Computed values

formula	space group	lab value	functional	incompressibility [GPa]
GaAlIn2O6	R3	-	SevenNet-l3i5 (machine-learned potential)	162
Hf3Zr	P-6m2	-	PBE	106
SeS3	Im-3m	-	AM05	89
Bi2NbVO8	I-4m2	-	PET-OMat-S (machine-learned potential)	113
ordered Mg0.5Cd0.5I2	P2_1/m	-	PET-MAD-S 1.6+D3(BJ) (machine-learned potential)	12
rock-salt TaC	Fm-3m	bulk modulus 283 GPa (rock salt, single crystal, from measured single-crystal elastic constants)	PET-OMat-S (machine-learned potential)	323
In2GaAl4PAs6	Cm	-	MACE-MPA-0 (machine-learned potential)	71
Li3Sc	Pm-3m	-	PET-OMat-S (machine-learned potential)	21
Cs3Mg3Br5Cl4	P-1	-	SevenNet-0 (machine-learned potential)	18
Al5GaAs2Sb4	C2	-	PET-OMat-S (machine-learned potential)	52
PtGe4	P4/nbm	-	PET-MAD-S 1.6 (machine-learned potential)	81
ordered WSe1.5Te0.5	Pmc2_1	-	PBE+D3(BJ)	54
NbMo2	P-3m1	-	SevenNet-0 (machine-learned potential)	236
RhCo	P6_3/mmc	-	MACE-MPA-0 (machine-learned potential)	226
MnFeGe2	P2_1	-	PET-OMat-S (machine-learned potential)	120
ordered PtGe0.5Si0.5	P2_1/m	-	PET-OMat-S (machine-learned potential)	154